Calculated properties

| Formula | Space group | Functional | Result |
|---|---|---|---|
| Zr2V3Si | P63/mmc | r2SCAN | magnetic polarization J 0.13 T; spin polarization P at the Fermi energy 25 % |
| LaCo6Sn4 | P-6m2 | r2SCAN | magnetic polarization J 0.54 T; spin polarization P at the Fermi energy -2 % |
| Tl2Cu2US4 | C2/m | r2SCAN | magnetic polarization J 0.11 T |
| C6H6CeNO8S | P-1 | r2SCAN+rVV10 | magnetic polarization J 0.049 T |
| Eu2BiH | P4/nmm | r2SCAN+rVV10 | magnetic polarization J 1.60 T; spin polarization P at the Fermi energy 100 % |
| Rb3(SeO4)2 | C2 | r2SCAN | magnetic polarization J 0.049 T |
| La2AgSi | Amm2 | r2SCAN | magnetic polarization J 0.080 T; spin polarization P at the Fermi energy 50 % |
| Np2O5 | P2/c | r2SCAN+U | magnetic polarization J 0.41 T |
| Cs3InU3S8 | R-3m | r2SCAN+rVV10 | magnetic polarization J 0.19 T; spin polarization P at the Fermi energy 78 % |
| C17H11MnN5S2 | C2/c | r2SCAN+rVV10 | magnetic polarization J 0.14 T |
| Sr2SeBr2F | Ibam | r2SCAN+rVV10 | magnetic polarization J 0.007 T; spin polarization P at the Fermi energy -53 % |
| YMn2O6 | P-31m | r2SCAN+U | magnetic polarization J 0.57 T; spin polarization P at the Fermi energy 100 % |
| CaCe(CO3)2F | C2/c | r2SCAN+U | magnetic polarization J 0.087 T |
| SrIn2CrBr6 | P-1 | r2SCAN+U+rVV10 | magnetic polarization J 0.14 T |
| Ti3NbFe4 | P4/mmm | r2SCAN | magnetic polarization J 0.27 T; spin polarization P at the Fermi energy 14 % |
| CrMnCo4 | C2/m | r2SCAN | magnetic polarization J 1.08 T; spin polarization P at the Fermi energy -44 % |
| Ta6Cr5Fe | Immm | r2SCAN | magnetic polarization J 0.20 T; spin polarization P at the Fermi energy -59 % |
| In3NpCl7 | Cm | r2SCAN+U | magnetic polarization J 0.10 T |
| CeZr2F11 | Ibam | r2SCAN+U | magnetic polarization J 0.054 T |
| SrLa3Rh4O12 | Pm | r2SCAN | magnetic polarization J 0.044 T; spin polarization P at the Fermi energy -75 % |
| La12YIn3 | P4/mmm | r2SCAN | magnetic polarization J 0.011 T; spin polarization P at the Fermi energy 5 % |
| Co5Rh | C2/m | r2SCAN | magnetic polarization J 1.80 T; spin polarization P at the Fermi energy -70 % |
| Ti2Co | Cmcm | r2SCAN | magnetic polarization J 0.008 T; spin polarization P at the Fermi energy 40 % |
| La2Ni16Cu | R3m | r2SCAN | magnetic polarization J 0.38 T; spin polarization P at the Fermi energy -69 % |
| ScAm2NbO7 | Imma | r2SCAN | magnetic polarization J 0.96 T |
| Sc2Zn3Ga | Fmmm | r2SCAN | magnetic polarization J 0.062 T; spin polarization P at the Fermi energy 17 % |
| Sr6CuZn | Amm2 | r2SCAN | magnetic polarization J 0.001 T; spin polarization P at the Fermi energy 4 % |
| K2AgPa2Se6 | C2/c | r2SCAN+rVV10 | magnetic polarization J 0.033 T; spin polarization P at the Fermi energy 100 % |
| AgNiPdF6 | P42nm | r2SCAN+U | magnetic polarization J 0.098 T; spin polarization P at the Fermi energy -100 % |
| Cr5Si3B | P63/mcm | r2SCAN | magnetic polarization J 0.61 T; spin polarization P at the Fermi energy 0.0 % |
| PuMg2H7 | P41212 | r2SCAN | magnetic polarization J 0.66 T |
| NaCrSeS | R3m | r2SCAN | magnetic polarization J 0.45 T |